Computed values

With r2SCAN, we obtain for zinc metastannate [R32] (remark: doubtful: it includes the strain energy of another functional's geometry) a formation energy of -1.72 eV/atom.
With PBE, we obtain for NiCuIn [P3m1] a formation energy of 0.04 eV/atom.
Calculations on GeBiSbS₄ [I4̄m2] with PBEsol yield a formation energy of -0.22 eV/atom.
With PBE+D3, we obtain for Cd₂Hg₂ZnS₅ [Imm2] a formation energy of -0.51 eV/atom.
Calculations on Pt₈GeSi₇ [Pm] with PBEsol yield a formation energy of -0.71 eV/atom.
Calculations on FeCo2MnNi4 [P-4m2] with PBEsol yield a formation energy of -0.03 eV/atom.
Calculations on PrLa₃Fe₅Sb₈ [Amm2] with PBE yield a formation energy of -0.49 eV/atom.
Calculations on InCuSn [I4/mmm] with PBE yield a formation energy of 0.05 eV/atom.
With LDA, we obtain for Ag₂GaInTe₄ [I4̄] a formation energy of -0.22 eV/atom.
With PBEsol, we obtain for Ba₁₀As₅ClBr₄ [R3̄m] a formation energy of -1.65 eV/atom.
With PET-OMAD-S (machine-learned potential), we obtain for tungsten diphosphide [Pa3̄] a formation energy of 0.36 eV/atom.
With PBEsol, we obtain for Sc₂CoSiN₄ [P6̄m2] a formation energy of -0.84 eV/atom.
Calculations on InGa₂AlO₆ [R3] with PBE (remark: doubtful: it includes the strain energy of another functional's geometry) yield a formation energy of -1.98 eV/atom.
With PBE+U, we obtain for Ba₂PdNiF₉ [P2₁] a formation energy of -2.99 eV/atom.
Calculations on Eu₁₄Ga₃As₉P₃ [R3] with PBE+U yield a formation energy of -1.03 eV/atom.
Calculations on MoSn₂S₃Se₃ [Cm] with optB88-vdW yield a formation energy of -0.40 eV/atom.